DFT results

Within HSE06+D3, In3Al3Se2Te4 [Cm] (-0.5% biaxial strain in the (001) plane) is found to have a calculated E_g (direct) of 1.932 eV, a strain energy per atom of 0.242 meV per atom and an average in-plane stress (tensile positive) of -0.234 GPa.